Simulation summary

[r²SCAN+rVV10] Se4SnZn2 in P-42m: mh (∥ ab) = 0.84 m_0, c-axis hole mass mh,c = 0.45 m_0